formula, symmetry, case, functional, remark, result
ZrAgAu4, F-43m, -, vdW-DF3-opt2, -, density of states within about 0.2 eV of the Fermi level 0.629 states/eV per atom
CdRhNiPb, F-43m, -, HSE06 hybrid DFT, -, density of states within about 0.2 eV of the Fermi level 0.481 states/eV per atom; mean Fermi velocity 7.185 10⁵ m/s; elastic constant C11 128.3 GPa; elastic constant C12 134.6 GPa; elastic constant C44 49.32 GPa
PdAuMg, I4mm, -, r2SCAN meta-GGA, -, "density of states within about 0.2 eV of the Fermi level 0.316 states/eV per atom; mean Fermi velocity 8.536 10⁵ m/s; Drude plasma energy (mean over directions) 6.447 eV; Drude plasma energy (in the basal plane) 6.046 eV; Drude plasma energy (along c) 7.181 eV; resistivity times mean free path, ρλ (mean over directions) 11.34 10⁻¹⁶ Ω m²"
C15 TiCo2, Fd-3m, +2% biaxial strain in the (110) plane, MS-PBEl, -, "density of states within about 0.2 eV of the Fermi level 1.397 states/eV per atom; energy relative to the unstrained cell 11.71 meV/atom; mean in-plane stress, positive in tension 7.694 GPa"
Ir2ZnGa, P4/mmm, constrained to the Ir2ZnAl lattice, r2SCAN meta-GGA, -, "density of states within about 0.2 eV of the Fermi level 0.196 states/eV per atom; mean Fermi velocity 10.90 10⁵ m/s; Drude plasma energy (mean over directions) 6.930 eV; Drude plasma energy (in the basal plane) 7.021 eV; Drude plasma energy (along c) 6.743 eV; resistivity times mean free path, ρλ (mean over directions) 11.15 10⁻¹⁶ Ω m²"
Ag2HfAs2, P-3m1, -, DFT-LDA, -, density of states within about 0.2 eV of the Fermi level 0.160 states/eV per atom
Co4PdPt3, I4/mmm, -, DFT (PBEsol), -, density of states within about 0.2 eV of the Fermi level 1.110 states/eV per atom; spin polarisation near the Fermi level -64.43 %; largest spin moment on one atom 1.868 μB
A15 V3Sb, Pm-3n, -, r2SCAN meta-GGA, "doubtful: the average over energy may be far from the value at the Fermi level itself, and can even change the other way", density of states within about 0.2 eV of the Fermi level 0.497 states/eV per atom